[r²SCAN] Al3CrS6 (space group R3): average phonon frequency of the Al atoms = 272 cm-1, average phonon frequency of the Cr atoms = 243 cm-1, average phonon frequency of the S atoms = 271 cm-1